Simulation summary

- BaAlCr2O8 in P1: r2SCAN+U shifted to the HSE06 gap refractive index at long wavelengths 2.29, electronic permittivity 5.23, refractive index at 589 nm 1.56, birefringence at long wavelengths 0.414, birefringence at 589 nm 1.469, onset of direct absorption at 1 per μm 1.58 eV
- rhombohedral K2VTe3O12 in R-3m: r2SCAN shifted to the HSE06 gap refractive index at long wavelengths 1.91, electronic permittivity 3.66, refractive index at 589 nm 1.98, birefringence at long wavelengths 0.138, birefringence at 589 nm 0.187, onset of direct absorption at 1 per μm 2.74 eV
- TlAc(SeO3)2 in R-3: r2SCAN shifted to the HSE06 gap refractive index at long wavelengths 1.88, electronic permittivity 3.52, refractive index at 589 nm 1.92, birefringence at long wavelengths 0.146, birefringence at 589 nm 0.158, Abbe number 31
- GdHICl in P63mc: r2SCAN+rVV10 shifted to the HSE06 gap refractive index at long wavelengths 2.10, electronic permittivity 4.40, refractive index at 589 nm 2.15, birefringence at long wavelengths 0.068, birefringence at 589 nm 0.079, Abbe number 27
- rhombohedral LiBa3OsO6 in R-3c: r2SCAN shifted to the HSE06 gap refractive index at long wavelengths 2.10, electronic permittivity 4.43, refractive index at 589 nm 2.21, birefringence at long wavelengths 0.066, birefringence at 589 nm 0.130, Abbe number 7.9
- La2MgZrO6 in P21/c: r2SCAN shifted to the HSE06 gap refractive index at long wavelengths 2.03, electronic permittivity 4.10, refractive index at 589 nm 2.06, birefringence at long wavelengths 0.035, birefringence at 589 nm 0.037, Abbe number 41
- tetragonal LaOS in I4/mmm: r2SCAN shifted to the HSE06 gap refractive index at long wavelengths 2.17, electronic permittivity 4.72, refractive index at 589 nm 2.24, birefringence at long wavelengths 0.157, birefringence at 589 nm 0.177, Abbe number 22
- orthorhombic VF5 in Pnma: r2SCAN+rVV10 shifted to the HSE06 gap refractive index at long wavelengths 1.74, electronic permittivity 3.04, refractive index at 589 nm 1.79, birefringence at long wavelengths 0.081, birefringence at 589 nm 0.089, Abbe number 25
- CsTlPbBr6 in P312: r2SCAN+rVV10 shifted to the HSE06 gap refractive index at long wavelengths 1.93, electronic permittivity 3.71, refractive index at 589 nm 2.03, birefringence at long wavelengths 0.027, birefringence at 589 nm 0.044, onset of direct absorption at 1 per μm 2.49 eV
- C14H4O6 in P21/c: r2SCAN+rVV10 shifted to the HSE06 gap refractive index at long wavelengths 2.02, electronic permittivity 4.07, refractive index at 589 nm 2.26, birefringence at long wavelengths 0.332, birefringence at 589 nm 0.288, onset of direct absorption at 1 per μm 2.50 eV
- K2SiN2 in Ibam: r2SCAN shifted to the HSE06 gap refractive index at long wavelengths 1.87, electronic permittivity 3.49, refractive index at 589 nm 1.91, birefringence at long wavelengths 0.065, birefringence at 589 nm 0.070, Abbe number 28
- Fr5AuO2Te in P4/mmm: r2SCAN+rVV10 shifted to the HSE06 gap refractive index at long wavelengths 1.97, electronic permittivity 3.87, refractive index at 589 nm 2.07, birefringence at long wavelengths 0.086, birefringence at 589 nm 0.123, onset of direct absorption at 1 per μm 2.88 eV
- triclinic La5MnOs3O16 in P-1: r2SCAN+U shifted to the HSE06 gap refractive index at long wavelengths 2.42, electronic permittivity 5.87, refractive index at 589 nm 2.72, birefringence at long wavelengths 0.208, birefringence at 589 nm 0.358, onset of direct absorption at 1 per μm 2.19 eV
- monoclinic Rb3PrPm2O6 in C2/m: r2SCAN shifted to the HSE06 gap refractive index at long wavelengths 1.86, electronic permittivity 3.44, refractive index at 589 nm 1.89, birefringence at long wavelengths 0.081, birefringence at 589 nm 0.087, Abbe number 36
- KTlCrO4 in Cmcm: r2SCAN shifted to the HSE06 gap refractive index at long wavelengths 2.07, electronic permittivity 4.29, refractive index at 589 nm 2.21, birefringence at long wavelengths 0.052, birefringence at 589 nm 0.098, Abbe number 8.2
- Fr2RbYbF6 in Fm-3m: r2SCAN shifted to the HSE06 gap refractive index at long wavelengths 1.42, electronic permittivity 2.03, refractive index at 589 nm 1.43, Abbe number 150, onset of direct absorption at 1 per μm 9.09 eV, theoretical onset above band gap 2.31 eV